Simulation summary

hybrid DFT (HSE06) predicts that a (100)-oriented surface of rubidium lithium oxide (RbLiO) (space group No. 62) (slab thickness = 9.7 Å) has an ionization potential of 3.02 eV. DFT (r2SCAN) gives a (110) surface slab of lithium calcium cobalt hydride (LiCaCoH$_{6}$) (ca. 9 Å thick, outermost hydrogen exchanged for chlorine) a density of states within about 0.2 eV of the Fermi energy of 0.072 states/eV per atom. PET-MAD-S 1.6 (machine-learned potential) gives a (11$\bar{2}$0)-oriented surface of ZrCuSn intermetallic (space group No. 187) (slab thickness = 4.4 Å) a surface energy of 1.50 J/m². DFT-PBEsol gives indium manganese titanium sulfide (In$_{2}$MnTi$_{2}$S$_{6}$) (space group No. 12) a total magnetic moment per atom of 0.34 μB/atom. hybrid DFT (HSE06) gives a Pd-for-Cu substitution (Pd$_\text{Cu}$) in Cu$_{3}$Sn intermetallic (space group No. 194) (1 in every 18 substituted) a density of states within about 0.4 eV of the Fermi energy of 0.229 states/eV per atom. DFT (r2SCAN) predicts that a (110)-oriented surface of Sc$_{5}$Ir$_{4}$Pd intermetallic (space group No. 123) (slab thickness = 4.5 Å) has a surface energy of 1.72 J/m². DFT-PBEsol predicts that Fe substituting for Ni (site 1 of 2) in La4Ni3O8 (space group I4/mmm) (1 in 6) has a density of states within about 0.4 eV of the Fermi energy of 0.318 states/eV per atom, a spin polarization near the Fermi level of -48.24 %, a total magnetic moment per cell of 5.571 μB and a largest atomic spin magnetic moment of 2.682 μB. DFT (r2SCAN) gives a (010)-oriented surface of Al$_{4}$GaPAs$_{4}$ (space group No. 44) (slab thickness = 10.0 Å) a surface energy of 0.88 J/m². hybrid DFT (HSE06) predicts that a (010)-oriented surface of Al$_{4}$GaAs$_{2}$Sb$_{3}$ (space group No. 8) (slab thickness = 8.4 Å) has a surface energy of 0.64 J/m². HSE12 gives a Sc-for-Hf substitution (Sc$_\text{Hf}$) (8-fold site) in Hf$_{5}$Ir$_{3}$ intermetallic (space group No. 193) (1 in every 20 substituted) a density of states within about 0.4 eV of the Fermi energy of 0.622 states/eV per atom. WC gives a (100)-oriented surface of Pd$_{2}$CuAl intermetallic (space group No. 139) (slab thickness = 12.0 Å) (remark: doubtful: it includes the strain energy of another functional's geometry) a surface energy of 1.80 J/m². DFT (r2SCAN) predicts that a (001)-oriented surface of titanium arsenide (Ti$_{2}$As) (space group No. 139) (slab thickness = 7.0 Å) has a surface energy of 1.65 J/m². DFT (r2SCAN) gives a Si-for-Sb substitution (Si$_\text{Sb}$) (site 3 of 4) in Al$_{5}$InAs$_{2}$Sb$_{4}$ (space group No. 156) (1 in every 12 substituted) (remark: doubtful) a substitution energy of 1.09 eV. DFT-PBEsol gives Pd$_{2}$AgCuIn intermetallic (space group No. 160) a density of states within about 0.4 eV of the Fermi energy of 0.522 states/eV per atom. HSE06+D3 gives a 2D sheet of Sn$_{2}$S$_{3}$Te (space group No. 12) (2-layer) a cleaving energy of 0.22 J/m². DFT (r2SCAN) gives a Hf-for-Ti substitution (Hf$_\text{Ti}$) (next to 7 Al and 7 Ti) in Ti$_{3}$Al$_{2}$ intermetallic (space group No. 166) (1 in every 21 substituted) a density of states within about 0.4 eV of the Fermi energy of 0.633 states/eV per atom, a spin polarization near the Fermi level of -9.55 %, a total magnetic moment per cell of 10.13 μB and a largest atomic spin magnetic moment of 0.874 μB. WC predicts that a (001)-oriented surface of RhPt$_{2}$ intermetallic (space group No. 141) (slab thickness = 11.6 Å) (remark: doubtful: it includes the strain energy of another functional's geometry) has a surface energy of 2.57 J/m². MS0 predicts that a neutral Ag-site vacancy (V$_\text{Ag}$) in PtAgCu$_{6}$ intermetallic (space group No. 123) (32-atom cell, chemical potentials of the pure elements) (remark: doubtful: it includes the strain energy of another functional's geometry) has an E$_{form}$ of 1.59 eV. HSEsol gives a Mg-for-Sn substitution (Mg$_\text{Sn}$) in Pt$_{2}$Zn$_{3}$Sn$_{2}$ intermetallic (space group No. 194) (1 in every 12 substituted) a density of states within about 0.4 eV of the Fermi energy of 0.244 states/eV per atom. hybrid DFT (HSE06) gives a (110) surface slab of cadmium zinc sulfide (CdZnS$_{2}$) (film thickness ca. 10 Å, Miller–Bravais indices {21-30} in the underlying hexagonal lattice) a calculated direct band gap of 2.802 eV. PBEsol+D3(BJ) predicts that a (010)-oriented surface of barium tin germanide (Ba$_{2}$SnGe) (space group No. 38) (slab thickness = 10.3 Å) (remark: doubtful: it includes the strain energy of another functional's geometry) has a surface energy of 0.95 J/m². DFT-PBEsol predicts that Bi substituting for Sn (site 2 of 2) in Mn2CoSn3 (space group Cmmm) (1 in 18) has a density of states within about 0.4 eV of the Fermi energy of 0.775 states/eV per atom, a spin polarization near the Fermi level of -41.00 %, a total magnetic moment per cell of 29.22 μB and a largest atomic spin magnetic moment of 2.261 μB. DD-RSH-CAM predicts that cesium beryllium phosphide (Cs$_{4}$BeP$_{2}$) (space group No. 166) has a calculated maximum gap around the Fermi energy of 2.318 eV and a calculated E$_{gap}$ (HOMO-LUMO) of 2.318 eV. DFT (r2SCAN) predicts that Al$_{2}$In$_{5}$SiSb$_{6}$ (space group No. 1) (small pair separation) has a pair interaction energy (negative = attractive) of 0.163 eV.